Simulation summary

Q: What does r2SCAN meta-GGA give for Ga2Ru3W (I4/mmm)?
A: The density-of-states ratio g(E_F)/⟨g(E)⟩ (average taken on the emptier side) is 0.38 and the average electronic DOS on the emptier side of E_F is 0.44 per eV per atom.

Q: What does DFT (PBE) give for Cs3Ta2Te6 (Cmmm)?
A: The density-of-states ratio g(E_F)/⟨g(E)⟩ (average taken on the emptier side) is 0.39 and the average electronic DOS on the emptier side of E_F is 0.54 per eV per atom.